{"compound": "Ga6P2As3Sb", "space_group": "P-4m2", "method": "PBEsol", "lowest zone-center optical phonon frequency (negative if imaginary) [cm-1]": 45.73}
{"compound": "NiRhF6", "space_group": "R-3", "system": "under biaxial strain of +2.4% in the (0001) plane", "method": "PET-OMat-S (machine-learned potential)", "lowest zone-center optical phonon frequency (negative if imaginary) [cm-1]": 117.4}